Computed values

Formula & Case & Theory & Remark & Result \\
\hline
GaN (0001) face covered with adsorbed hydrogen & reaction InCH3(g) + H* → InH(CH3)* (insertion in a surface bond) at a surface Ga atom, H on three top atoms in four, 1.05 nm² cell & HSE06-D3(BJ)//r2SCAN+rVV10 & not checked against measurements & adsorption energy before reaction (negative if bound) -2.42 eV \\
β-Si3N4(0001) with 6.0 NH2 and 6.0 NH per nm² & etch step (*N)2(*NH)SnF + HF(g) → (*N)2SnF2···*NH2 (HF adding across the Sn-N back bond (to *NH); Sn in place of the reacting Si atom), 1.50 nm² cell & rev-vdW-DF2//r2SCAN+rVV10 & not checked against measurements & adsorption energy before reaction (negative if bound) -0.74 eV; reaction energy (from the separated reactants to the product) -1.11 eV \\
amorphous SiO2 with a surface F coverage of 4.1 nm⁻² & etch step (*O)2SiF2 + CF4(g) → (*O)SiF3 + *OCF3 (CF4 breaking the Si-O back bond), at the Si that starts bonded to F at 1.56, F at 1.58, O at 1.60 and O at 1.61 Å, whose 1.61 Å bond breaks, 1.45 nm² cell & HSE06-D3(BJ)//r2SCAN+rVV10 with a ωB97M-V cluster correction & not checked against measurements; one patch of a glass that a learned potential made; one site of one small amorphous model; the surface is metastable, as it has a lower form & adsorption energy before reaction (negative if bound) -0.23 eV; reaction energy (from the separated reactants to the product) 0.15 eV \\
beta-ZrF4 (100) & ligand transfer F* + SiCl4 → Cl* + SiFCl3, which hands Cl to a top Zr atom (originally bonded to 6 F), 1.54 nm² cell & ωB97M-V//r2SCAN+rVV10 & not checked against measurements & adsorption energy before reaction (negative if bound) -0.57 eV; reaction energy (from the separated reactants to the adsorbed products, before desorption) -0.71 eV; reaction energy (from the separated reactants to the separated products, in the surface's lowest form found) -0.25 eV \\
F-terminated Si(100)-(2×1), one F per dimer atom & etch step (*Si)SiF3 + H(g) → *Si• + SiHF3(g) (H• breaking the last Si-Si back bond; once the site has reacted with 2 F2), 1.18 nm² cell & HSE06-D3(BJ)//r2SCAN+rVV10 with a ωB97M-V cluster correction & not checked against measurements & adsorption energy before reaction (negative if bound) 0.03 eV; reaction energy (from the separated reactants to the separated products) -1.71 eV; reaction energy (from the separated reactants to the adsorbed products, before desorption) -2.13 eV; desorption energy of the gaseous product 0.42 eV \\
clean InP(001) with the (2×4) mixed-dimer reconstruction & reaction Ga(CH3)3(g) → Ga(CH3)2* + CH3* (dissociative adsorption; Ga(CH3)2 goes to the P atom and CH3 to the In atom) at the two atoms of one dimer (bare In and bare P), 2.77 nm² cell & RPBE//r2SCAN+rVV10 & not checked against measurements & adsorption energy before reaction (negative if bound) -0.09 eV; reaction energy (from the separated reactants to the product) -0.50 eV \\
AlN(10-10), with one NH2 on each top Al and one H on each top N & reaction N-H* + SiMe3(NMe2) → N-SiMe3* + HNMe2 (first ligand exchange), 0.93 nm² cell & r2SCAN+rVV10 & not checked against measurements & adsorption energy before reaction (negative if bound) -0.60 eV; reaction energy (from the separated reactants to the separated products) -0.23 eV; reaction energy (from the separated reactants to the adsorbed products, before desorption) -0.64 eV; desorption energy of the gaseous product 0.41 eV \\
2×1-reconstructed Si0.5Ge0.5(100) surface, one H per dimer atom & etch step (*Si)2(*SiH)GeH + Cl2(g) → (*Si)2GeHCl + *SiHCl (Cl2 breaking the Ge-Si dimer bond), at a site where one Ge atom starts bonded to H at 1.54, Si at 2.40, Si at 2.41, Si at 2.44 Å, 1.22 nm² cell & HSE06-D3(BJ)//r2SCAN+rVV10 with a ωB97M-V cluster correction & not checked against measurements; one random arrangement of the alloy & adsorption energy before reaction (negative if bound) -0.18 eV; reaction energy (from the separated reactants to the product) -3.28 eV \\
OH-covered amorphous HfO2 (6.7 nm⁻²) & etch step *Hf + *OH + HBr(g) → *Hf-Br + H2O(g) (HBr turning OH into H2O), 1.19 nm² cell & ωB97M-V//r2SCAN+rVV10 & not checked against measurements; one patch of a glass that a learned potential made & adsorption energy before reaction (negative if bound) -0.52 eV; reaction energy (from the separated reactants to the separated products) -0.65 eV; reaction energy (from the separated reactants to the separated products, at the best site found) -0.76 eV; reaction energy (from the separated reactants to the adsorbed products, before desorption) -1.21 eV; desorption energy of the gaseous product 0.57 eV \\
bare (-111) surface of monoclinic ZrO2 & ligand transfer O* + SO2Cl2 → O-SO2Cl* + Cl*, which hands Cl to a top Zr atom (originally bonded to 6 O), 1.33 nm² cell & HSE06-D3(BJ)//r2SCAN+rVV10 & not checked against measurements & adsorption energy before reaction (negative if bound) -1.00 eV; reaction energy (from the separated reactants to the product) -3.63 eV \\
SnF4(001) surface & ligand transfer F* + Si(CH3)4 → CH3* + SiF(CH3)3, which hands CH3 to a top Sn atom (originally bonded to 6 F), 1.65 nm² cell & RPBE//r2SCAN+rVV10 & not checked against measurements & adsorption energy before reaction (negative if bound) 0.27 eV; reaction energy (from the separated reactants to the separated products) -1.37 eV \\
fluorinated β-Ga2O3(010), with 11.6 F per nm² & ligand transfer F* + SiHCl(CH3)2 → Cl* + SiHF(CH3)2, which hands Cl to a top Ga atom (originally bonded to 3 F and 2 O), 1.37 nm² cell & ωB97M-V//r2SCAN+rVV10 & not checked against measurements; the surface is metastable, as it has a lower form & adsorption energy before reaction (negative if bound) -1.07 eV; reaction energy (from the separated reactants to the adsorbed products, before desorption) -0.63 eV \\
Ge(100)-(2×1), with one H on each dimer atom & etch step (*Ge)2(*GeH)GeH + HBr(g) → (*Ge)2(*GeH)GeBr + H2(g) (HBr replacing H), 1.28 nm² cell & HSE06-D3(BJ)//r2SCAN+rVV10 & not checked against measurements & adsorption energy before reaction (negative if bound) -0.29 eV; reaction energy (from the separated reactants to the separated products) -0.90 eV; reaction energy (from the separated reactants to the adsorbed products, before desorption) -0.98 eV; desorption energy of the gaseous product 0.08 eV \\
clean Si(001)-2×1 & reaction Si2H6(g) → Si2H5* + H* (dissociative adsorption; Si2H5 goes to the C atom and H to the Si atom) at the two atoms of one dimer (bare Si and bare C), 2.36 nm² cell & rev-vdW-DF2//r2SCAN+rVV10 & not checked against measurements & adsorption energy before reaction (negative if bound) -0.42 eV; reaction energy (from the separated reactants to the product) -2.28 eV \\
bare Co(0001) surface & reaction Mo(CO)6 → Mo(CO)5* + CO* (dissociative adsorption), 0.84 nm² cell & rev-vdW-DF2//r2SCAN+rVV10 & not checked against measurements & adsorption energy before reaction (negative if bound) -2.52 eV; reaction energy (from the separated reactants to the product) -2.65 eV \\
HfF4(100) with one added HfF4 unit & ligand transfer F* + SiCl2(CH3)2 → Cl* + SiFCl(CH3)2, which hands Cl to the added Hf atom (originally bonded to 6 F), 1.52 nm² cell & RPBE//r2SCAN+rVV10 & not checked against measurements & adsorption energy before reaction (negative if bound) 0.11 eV; reaction energy (from the separated reactants to the separated products) -0.06 eV; reaction energy (from the separated reactants to the adsorbed products, before desorption) 0.03 eV; desorption energy of the gaseous product -0.09 eV \\
hydroxylated α-Al2O3(0001) with 15.3 bridging OH/nm² & reaction O-H* + SiH4 → O-SiH3* + H2 (first ligand exchange), 1.37 nm² cell & r2SCAN+rVV10 & not checked against measurements & adsorption energy before reaction (negative if bound) -0.29 eV; reaction energy (from the separated reactants to the separated products) 0.73 eV; reaction energy (from the separated reactants to the separated products, at the best site found) -1.00 eV; reaction energy (from the separated reactants to the adsorbed products, before desorption) 0.64 eV; desorption energy of the gaseous product 0.10 eV \\
clean Si(001)-2×1 with a single As atom at the nearest non-bonded equivalent surface site & reaction PH3(g) → PH2* + H* (dissociative adsorption) at the two atoms of one dimer (bare Si and bare Si), 2.36 nm² cell & rev-vdW-DF2//r2SCAN+rVV10 & not checked against measurements; the adsorbed state is at another site & adsorption energy before reaction (negative if bound) -1.15 eV \\
clean RuAl(110) surface & etch step SF6(g) → F (on 1 Al) + SF5 (on 2 Ru), where the SF5 is held only through its F, with no bond from its S to the surface (SF6 breaking its S-F bond), 1.00 nm² cell & rev-vdW-DF2//r2SCAN+rVV10 & not checked against measurements; its electronic state is in doubt; r2SCAN+rVV10's magnetism here may be an artefact & adsorption energy before reaction (negative if bound) -0.20 eV; reaction energy (from the separated reactants to the product) -3.14 eV \\